| crystal | symmetry | method | ⟨m_h*⟩ [m_e] |
|---|---|---|---|
| Ga3AsP2 | I-4m2 | r2SCAN, averaged at 300 K | 0.391 |